Calculated properties

NiSi [Pnma], isostructural with MnP, b axis shortest and c longest, compressed in the [001] direction and otherwise free to deform
functional: r²SCAN
remark: not checked against measurements; the functionals may not fail in the same way; not well converged with the k-mesh, so an early peak may not be real
ideal compressive strength (first peak of the true stress): 9.94 GPa
engineering compressive strain at the peak stress: 8 %
ratio of the ideal strength to the Young's modulus: 0.066

MoSi2 [I4/mmm], C11b phase, under uniaxial compressive stress along [100]
functional: RPBE
remark: not checked against measurements; in r2SCAN an instability sets in before the peak
ideal compressive strength (first peak of the true stress): 50.5 GPa
engineering compressive strain at the peak stress: 15 %

Ga2O3 [C2/m], β-gallia-type structure, axes b < c < a, β = 104°, in compression along [010], other stresses relaxed
functional: RPBE
remark: not checked against measurements; in r2SCAN an instability sets in before the peak; the crystal gives way abruptly
ideal compressive strength (first peak of the true stress): 49.0 GPa
engineering compressive strain at the peak stress: 14.4 %

WSi2 [I4/mmm], C11b phase, under uniaxial compressive stress along [110]
functional: r²SCAN
remark: not checked against measurements; in r2SCAN an instability sets in before the peak
ideal compressive strength (first peak of the true stress): 101.6 GPa
engineering compressive strain at the peak stress: 18 %
ratio of the ideal strength to the Young's modulus: 0.210